Crystal; System; Method; Remark; F 1s core-level binding energy (CLBE, from the surface's pre-adsorption vacuum level, aligned to one measured peak) [eV]
fluorinated monoclinic HfO2(-111) surface (18.3 F/nm²); "surface F atom (bonded to Hf; 0.4 Å below the adsorbate-free surface's top heavy atom) beside intact adsorbed N2H4, coverage 0.76 × 10¹⁴ cm⁻²"; HSE06 ΔSCF on r2SCAN+rVV10 geometries; "its lab check passed, but had no case like this; the surface is metastable, as it has a lower form; a bond of the surface opens"; 691.17